DFT results

PtAu (P4/nmm, tetragonal) by hybrid DFT (HSE06) → DOS near EF (about ±0.2 eV) 0.537 states/eV per atom, mean Fermi speed 6.571 10⁵ m/s
NbCoCuIn (F-43m, cubic) by MACE-MPA-0 (machine-learned potential) → ΔHf 0.00 eV/atom
Mo2C (Pnnm), neutral C vacancy, 24-atom cell by vdW-DF2 (remark: doubtful: the average over energy may be far from the value at the Fermi level itself, and can even change the other way) → DOS near EF (about ±0.4 eV) 0.620 states/eV per atom
CrB-type YGe (Cmcm), (100) surface, 10.6 Å film by hybrid DFT (HSE06) → DOS near EF (about ±0.2 eV) 0.523 states/eV per atom
BaAl2Sn2 (P4/nmm) by DFT (r2SCAN) → DOS near EF (about ±0.4 eV) 0.326 states/eV per atom
ordered Ba0.5Ca0.5F (R-3m, rhombohedral), (11-20) surface plane, film thickness 10.9 Å by hybrid DFT (HSE06) (remark: doubtful: it includes the strain energy of another functional's geometry) → E_surf 0.41 J/m²
ZrS2 (R-3m, rhombohedral) by PET-OMat-S+D3(BJ) (machine-learned potential) → mean atomic volume 22.1 A^3/atom
MgLaInSiO6 (I-4, tetragonal) by LAK (remark: doubtful: the cell and its end members may not have kept one structure) → ΔE_mix vs. I4/m MgLa2SiO6 and I4/m MgIn2SiO6 15.28 meV/atom